DFT results

- CaCu12 (space group I4/mmm): DFT (r2SCAN) enthalpy of formation -0.03 eV/atom
- rhombohedral CaIrF6 (space group No. 148): DFT (r2SCAN) V_zz(Ca) -0.69 ×10²¹ V/m², EFG asymmetry parameter η at the Ca site 0.00, absolute value of the nuclear quadrupole coupling constant of calcium 0.679 MHz, position of the highest-frequency peak in the calcium NQR spectrum 0.145 MHz, V_zz(F) 16.8 ×10²¹ V/m², EFG asymmetry parameter η at the F site 0.19
- tetragonal Ca2La2In2N (space group No. 141): DFT (r2SCAN) mean Bader atomic volume of calcium 15.6 Å^3, mean Bader atomic volume of lanthanum 25.2 Å^3, mean Bader atomic volume of indium 43.0 Å^3, mean Bader atomic volume of nitrogen 16.5 Å^3
- hexagonal Ho5Sb3 (space group No. 193): r2SCAN+rVV10 bulk modulus B_0 76 GPa